First-principles data

| Formula | Space group | System | Theory | Remark | Result |
|---|---|---|---|---|---|
| bixbyite In2O3 | Ia-3 | Te on O's site, charge +1, spin 1/2, about C1 symmetry | PBEsol on HSE06 geometries | this charge is never the stable one | net spin magnetization summed over all In sites 0.17 electrons; net spin magnetization summed over all O sites 0.56 electrons; net spin magnetization summed over all Te sites 0.28 electrons |
| ZB InP | - | Se_P-V_In pair, charge -1, spin 1/2, about Cs symmetry | HSE | - | net spin magnetization summed over all In sites 0.03 electrons; net spin magnetization summed over all P sites 0.96 electrons; net spin magnetization summed over all Se sites 0.00 electrons |